When Sm<sub>Y</sub> in monoclinic Y<sub>2</sub>C<sub>3</sub>N<sub>6</sub> (C2/m, monoclinic) (1 in 6) is calculated with PBEsol, the net spin magnetic moment per cell is 5 Bohr magnetons and the largest local spin magnetic moment μ<sub>spin</sub> is 5.048 Bohr magnetons.
When a neutral H vacancy in KCuH2 (I-42d) (32-atom cell) is calculated with WC, the net spin magnetic moment per cell is 0.926 Bohr magnetons and the largest local spin magnetic moment μ<sub>spin</sub> is 0.048 Bohr magnetons.
When Au<sub>Ni</sub> (site 2 of 2) in orthorhombic Ni<sub>3</sub>V<sub>2</sub>O<sub>8</sub> (Cmce, orthorhombic) (1 in 6) is calculated with r²SCAN, the net spin magnetic moment per cell is 11 Bohr magnetons and the largest local spin magnetic moment μ<sub>spin</sub> is 1.652 Bohr magnetons.
When neutral Li<sub>i</sub> in orthorhombic TiPtSi (Pnma, orthorhombic) (24-atom cell) is calculated with MS-B86bl (remark: doubtful: the moment doesn't fit the electron count, so bands are partly filled on this k-mesh), the net spin magnetic moment per cell is 0.697 Bohr magnetons and the largest local spin magnetic moment μ<sub>spin</sub> is 0.261 Bohr magnetons.
We ran HSE06+D3(BJ) on a substitutional vanadium impurity at the Ta site in trigonal HfTaSnSe<sub>6</sub> (P3m1, trigonal) (1 in 4) and found that its net spin magnetic moment per cell is 2 Bohr magnetons and its largest local spin magnetic moment μ<sub>spin</sub> is 1.897 Bohr magnetons.
When a neutral Ca vacancy in CaPd3S4 (Pm-3n) (32-atom cell) is calculated with LDA (remark: doubtful: the moment doesn't fit the electron count, so bands are partly filled on this k-mesh), the net spin magnetic moment per cell is 1.316 Bohr magnetons and the largest local spin magnetic moment μ<sub>spin</sub> is 0.052 Bohr magnetons.
We ran mBEEF on Si substituting for N in Li7AuN2 (Cmmm) (1 in 12) (remark: doubtful: the moment doesn't fit the electron count, so bands are partly filled on this k-mesh) and found that its net spin magnetic moment per cell is 0.638 Bohr magnetons and its largest local spin magnetic moment μ<sub>spin</sub> is 0.047 Bohr magnetons.
When Ta<sub>V</sub> in orthorhombic MgVO<sub>3</sub> (Cmcm, orthorhombic) (1 in 6) is calculated with PBEsol, the net spin magnetic moment per cell is 4 Bohr magnetons and the largest local spin magnetic moment μ<sub>spin</sub> is 0.748 Bohr magnetons.
We ran PBEsol on Si<sub>As</sub> in monoclinic Cd<sub>2</sub>Ge<sub>2</sub>P<sub>3</sub>As (C2, monoclinic) (1 in 4) (remark: doubtful: the moment doesn't fit the electron count, so bands are partly filled on this k-mesh) and found that its net spin magnetic moment per cell is 0.658 Bohr magnetons and its largest local spin magnetic moment μ<sub>spin</sub> is 0.094 Bohr magnetons.
When neutral V<sub>Cd</sub> (site 4 of 7) in monoclinic Cd<sub>7</sub>SSe<sub>2</sub>Te<sub>4</sub> (Cm, monoclinic) (28-atom cell) is calculated with PBEsol (remark: doubtful: the moment doesn't fit the electron count, so bands are partly filled on this k-mesh), the net spin magnetic moment per cell is 0.636 Bohr magnetons and the largest local spin magnetic moment μ<sub>spin</sub> is 0.122 Bohr magnetons.
When Co<sub>Ag</sub> in 2H delafossite AgAlO<sub>2</sub> (1 in 8) is calculated with SCAN+rVV10, the net spin magnetic moment per cell is 2 Bohr magnetons and the largest local spin magnetic moment μ<sub>spin</sub> is 2.008 Bohr magnetons.
When P<sub>O</sub> in cubic Sr<sub>2</sub>GaTaO<sub>6</sub> (Fm-3m, cubic) (1 in 18) is calculated with PBEsol (remark: doubtful: the cell isn't fully relaxed), the net spin magnetic moment per cell is 0.125 Bohr magnetons and the largest local spin magnetic moment μ<sub>spin</sub> is 0.050 Bohr magnetons.